dissociative electron capture by gaseous InH2(OH) to give InH(OH) + H⁻ / r2SCAN-D4//ωB97X-D3(BJ) (remark: not checked against measurements) / 0 K thermochemical limit for the reaction 2.12 eV
gas-phase dissociative ionization e⁻ + Ta(iPr)Cl4 → TaCl4 + iPr⁺ + 2 e⁻ / r2SCAN-D4//ωB97X-D3(BJ) (remark: not checked against measurements) / 0 K thermochemical limit for the reaction 9.38 eV
the gas-phase dissociative ionization e⁻ + AsMe2(SMe) → AsMe(SMe) + CH3⁺ + 2 e⁻ / PBE0-D3(BJ)//ωB97X-D3(BJ) (remark: not checked against measurements) / 0 K thermochemical limit for the reaction 12.50 eV
gas-phase ion-pair formation e⁻ + ZrEtCl3 → ZrCl3⁻ + C2H5⁺ + e⁻ / PBE0-D3(BJ)//ωB97X-D3(BJ) (remark: not checked against measurements; a ground state's spin is unsure) / 0 K thermochemical limit for the reaction 9.62 eV
the gas-phase ion-pair formation e⁻ + HfF4(thf) → HfF3(thf)⁺ + F⁻ + e⁻, thf: tetrahydrofuran / PBE0-D3(BJ)//ωB97X-D3(BJ) (remark: not checked against measurements) / 0 K thermochemical limit for the reaction 8.95 eV
the gas-phase ion-pair formation e⁻ + SiClBr2 → SiClBr⁺ + Br⁻ + e⁻ / PBE0-D3(BJ)//ωB97X-D3(BJ) (remark: not checked against measurements) / 0 K thermochemical limit for the reaction 8.36 eV
gas-phase dissociative ionization e⁻ + HfEt(NMe2)3 → HfEt(NMe2)2⁺ (rearranged) + NMe2 + 2 e⁻ / B2GP-PLYP-D3(BJ)//ωB97X-D3(BJ) (remark: not checked against measurements) / 0 K thermochemical limit for the reaction 9.56 eV
free-electron attachment to gas-phase Ag(C2H4) producing the atomic silver anion and neutral C2H4 / ωB97M-V//ωB97X-D3(BJ) (remark: not checked against measurements) / 0 K thermochemical limit for the reaction -1.00 eV
gas-phase dissociative electron attachment e⁻ + Hacnac → CH3NHC(CH2)CHC(O)CH3 + H⁻, parent molecule: 4-methylamino-3-penten-2-one / B2GP-PLYP-D3(BJ)//ωB97X-D3(BJ) (remark: not checked against measurements) / 0 K thermochemical limit for the reaction 3.34 eV
the gas-phase dissociative electron attachment e⁻ + Sc(SiMe3)Cl2 → Sc(SiMe3)Cl⁻ + Cl / ωB97M-V//ωB97X-D3(BJ) (remark: not checked against measurements; a ground state's spin is unsure; spin-contaminated) / 0 K thermochemical limit for the reaction 4.07 eV
gas-phase dissociative electron attachment e⁻ + AcOEt → CH3CHOC(O)CH3 + H⁻, parent molecule: ethyl acetate / B2GP-PLYP-D3(BJ)//ωB97X-D3(BJ) (remark: not checked against measurements) / 0 K thermochemical limit for the reaction 3.53 eV
process HfCl4(CO)(g) + e⁻ → HfCl3(CO)(g) + Cl⁺(g) + 2e⁻ / r2SCAN-D4//ωB97X-D3(BJ) (remark: not checked against measurements) / 0 K thermochemical limit for the reaction 17.50 eV
the gas-phase ion-pair formation e⁻ + Al(OEt) → Al⁺ + OEt⁻ + e⁻ / ωB97M-V//ωB97X-D3(BJ) (remark: not checked against measurements) / 0 K thermochemical limit for the reaction 9.15 eV
gas-phase dissociative ionization e⁻ + Si(SiMe3)F3 → SiF3 + SiMe3⁺ + 2 e⁻ / r2SCAN-D4//ωB97X-D3(BJ) (remark: not checked against measurements) / 0 K thermochemical limit for the reaction 9.77 eV
the gas-phase dissociative ionization e⁻ + Ti(NMe2)(OH)2 → Ti(NMe2)(OH)⁺ + OH + 2 e⁻ / B2GP-PLYP-D3(BJ)//ωB97X-D3(BJ) (remark: not checked against measurements) / 0 K thermochemical limit for the reaction 11.41 eV
gas-phase dissociative ionization e⁻ + Al(iPr)Cl → AlCl⁺ + iPr + 2 e⁻ / CCSD(T)//ωB97X-D3(BJ) (remark: not checked against measurements) / 0 K thermochemical limit for the reaction 10.29 eV